## amorphous Si3N4 film surface with NH2 and NH site densities of 4.3 and 4.3 nm⁻², respectively, Mo(CO)6 adsorbed on a full inhibitor layer of pivalic acid (bound by tBuCOOH + NH2* → C5H9O2* + NH3; 3.4 per nm²), 1.16 nm² supercell, gas pressure 10 Pa
transition-state theory on HSE06-D3(BJ)//r2SCAN+rVV10 results
remark: not checked against measurements; one patch of a glass that a learned potential made; the slab has a lower form; with estimated vibrations
log₁₀ of the equilibrium fractional surface coverage of the undissociated molecule at 250 °C, reactions excluded: -9.6

## bare Mo(110), HCOOH adsorbed, 1.12 nm² cell, gas at 10 Pa
transition-state theory on rev-vdW-DF2//r2SCAN+rVV10 results
remark: this method missed its lab check on desorption
log₁₀ of the equilibrium fractional surface coverage of the undissociated molecule at 250 °C, reactions excluded: 0.0

## amorphous Al2O3 with 7.2 OH/nm², MoO2Cl2 adsorbed on a full inhibitor layer of hexanethiol (bound by HexSH + OH* → C6H13S* + H2O; 4.5 per nm²), 1.11 nm² supercell, gas pressure 10 Pa
transition-state theory on ωB97M-V//r2SCAN+rVV10 results
remark: not checked against measurements; one patch of a glass that a learned potential made; the slab has a lower form; with estimated vibrations
log₁₀ of the equilibrium fractional surface coverage of the undissociated molecule at 400 °C, reactions excluded: -10.2

## pristine W(110), MoCl5 adsorbed on a full inhibitor layer of iodoethane (bound by EtI → C2H4* + I* + ½ H2; 2.7 per nm²), 1.48 nm² supercell, gas pressure 10 Pa
transition-state theory on optB88-vdW//r2SCAN+rVV10 results
remark: not checked against measurements; it binds more strongly between the inhibitors; the adsorbed precursor is ionized, so this holds only at about one per cell; with estimated vibrations
log₁₀ of the equilibrium fractional surface coverage of the undissociated molecule at 400 °C, reactions excluded: -2.0

## pristine Ru(0001), WF6 adsorbed, 1.01 nm² supercell, gas pressure 10 Pa
transition-state theory on r2SCAN+rVV10 results
log₁₀ of the equilibrium fractional surface coverage of the undissociated molecule at 250 °C, reactions excluded: -1.3

## hydroxylated m-ZrO2(-111) with 4.5 bridging OH/nm², tricarbonyl(trimethylenemethane)ruthenium adsorbed, 1.33 nm² supercell, gas pressure 10 Pa
transition-state theory on rev-vdW-DF2//r2SCAN+rVV10 results
remark: not checked against measurements
log₁₀ of the equilibrium fractional surface coverage of the undissociated molecule at 250 °C, reactions excluded: -8.7

## amorphous SiO2 with 4.1 OH/nm², trichloro(cyclopentadienyl)hafnium adsorbed on a full inhibitor layer of bis(dimethylamino)dimethylsilane (bound by SiMe2(NMe2)2 + H* → SiC4H12N* + C2H7N; 2.1 per nm²), 1.45 nm² supercell, gas pressure 10 Pa
transition-state theory on optB88-vdW//r2SCAN+rVV10 results
remark: not checked against measurements; one patch of a glass that a learned potential made; the slab has a lower form; with estimated vibrations
log₁₀ of the equilibrium fractional surface coverage of the undissociated molecule at 250 °C, reactions excluded: -5.1

## amorphous InGaZnO4 with 6.9 OH per nm², HfCl4 adsorbed on a full inhibitor layer of butanethiol (bound by BuSH + OH* → C4H9S* + H2O; 5.2 per nm²), less one molecule per cell,, 1.16 nm² cell, gas at 10 Pa
transition-state theory on r2SCAN+rVV10 results
remark: not checked against measurements; one patch of a glass that a learned potential made; the slab has a lower form; with estimated vibrations
log₁₀ of the equilibrium fractional surface coverage of the undissociated molecule at 250 °C, reactions excluded: -5.5